NbVO4 (Pmn21) (+2.25% uniaxial strain along [010]) was studied in PET-OMat-S (machine-learned potential), where its mean atomic volume equals 11.9 Å3/atom.
Co2NiSi6 (P-3m1) was studied in PBEsol, where its mean atomic volume equals 12.7 Å3/atom.
orthorhombic TiZrPbSrO6 (#25) was studied in PET-MAD-S 1.6 (machine-learned potential), where its mean atomic volume equals 13.5 Å3/atom.
monoclinic AlGaP2 (#6) (Pm-ordered, unlike-pair fraction 44%) was studied in GFN1-xTB (tight binding), where its mean atomic volume equals 21.9 Å3/atom.
hexagonal AgMgP2 (#187) (under 6 GPa pressure) was studied in LDA, where its mean atomic volume equals 18.3 Å3/atom.
Within revPBE+D3(BJ), hexagonal SnLa2N2S2 (#187) (under 1 GPa pressure) is found to have a mean atomic volume of 20.3 Å3/atom.
HgMgSe2 (P3m1) was studied in PET-OMat-S (machine-learned potential), where its mean atomic volume equals 28.8 Å3/atom.
trigonal BiK3SbCl9 (#156) was studied in PET-MAD-S 1.6 (machine-learned potential), where its mean atomic volume equals 32.7 Å3/atom.
hexagonal AlY5N6 (#187) was studied in PET-MAD-S 1.6+D3(BJ) (machine-learned potential), where its mean atomic volume equals 16.0 Å3/atom.
Within MACE-MPA-0 (machine-learned potential), InGaTe2 (I222) (+1.6% biaxial strain in the (001) plane) is found to have a mean atomic volume of 31.7 Å3/atom.
orthorhombic ZnCdSe2 (#26) was studied in PBEsol, where its mean atomic volume equals 25.0 Å3/atom.
monoclinic Ge3Si2C3 (#6) (+1.6% biaxial strain parallel to (100)) was studied in MACE-MPA-0 (machine-learned potential), where its mean atomic volume equals 14.1 Å3/atom.